wurtzite aluminum nitride, complex of a Be-for-Al substitution and a Ga-for-Al substitution, charge -1, atom: N with 1 Be at 1.82 Å, 2 Al at 1.86 Å and 1 Ga at 1.93 Å, 1.8 Å from the defect
functional: r2SCAN meta-GGA
Bader charge of N (ground state): -2.19 e
change in the Bader charge of N (from the perfect crystal): 0.22 e

Mn_4 cluster supported on a MoSe$_{2}$ monolayer, putative global minimum, unreacted with the surface
functional: HSE06+D3(BJ)//r²SCAN+rVV10
remark: the same calculation in r2SCAN+rVV10 missed its lab check
binding energy per atom against isolated adatoms (positive if bound): 0.56 eV
binding energy per atom against free atoms (positive if bound): 1.35 eV

magnesium impurity at the (20$\bar{2}$1)[1$\bar{2}$10] symmetric tilt boundary in hexagonal close-packed ruthenium, substitutional at the most open Ru site, one solute per 0.72 nm²
functional: r2SCAN meta-GGA
remark: this method missed its lab check
segregation energy from a substitutional site in bulk Ru (negative if bound): -0.99 eV

TiSi2 [Cmcm], Sc on Si's site, the lowest of the inequivalent sites, rich limits set by the pure elements or spontaneous vacancies, ignoring other compounds
functional: r2SCAN meta-GGA
remark: not checked against measurements
solution energy (Ti-rich, Sc from bulk Sc): -0.08 eV
solution energy (Si-rich, Sc from bulk Sc): 0.63 eV

Si$_{4}$O$_{5}$N$_{2}$-covered Si(001), N atom (bonded to 3 Si at 1.70 to 1.72 Å; 4.7 Å from the defect's centre; 3.7 Å into the amorphous Si4O5N2 from the other interface) at interstitial H (charge -1; 4.2 Å into the amorphous Si4O5N2 from the interface) in a stack
functional: r²SCAN ΔSCF on HSE06 geometries
remark: atoms' shifts narrowly missed their lab check; one small model of the interface
core-level N 1s binding-energy shift (relative to the mean line inside the amorphous Si4O5N2 without the defect): -0.32 eV

diffusion of Ge in bulk bcc Mo
functional: r2SCAN meta-GGA
remark: this method missed its lab check
energy of the substitutional Ge above the most stable state of Ge there: 0.00 eV
energy of the pair of substitutional Ge and a vacancy on Mo sites above the most stable state of Ge there: 2.68 eV

RhAl [Pm-3m], dissolved Sn, rich limits set by the pure elements or spontaneous vacancies, ignoring other compounds
functional: r2SCAN meta-GGA
remark: this method missed its lab check; may not be converged with the cell's size; this route is in doubt
equilibrium activation energy of diffusion by Rh vacancies, from its most stable site (Rh-rich): 9.59 eV
equilibrium activation energy of diffusion by Rh vacancies, from its most stable site (Al-rich): 4.24 eV

MgCl$_{2}$-on-SnS$_{2}$ parallel bilayer in the intermediate stacking midway between AbC AbC and AbC BcA, stacking order: bottom → top, anions: uppercase, in-plane lattices: strained to match
functional: r²SCAN+rVV10
remark: not checked against measurements
energy relative to AbC AbC stacking: 11.04 meV per unit cell
interlayer spacing between the facing atomic planes: 3.252 Å
electrostatic potential step (vacuum above minus below): 74.4 mV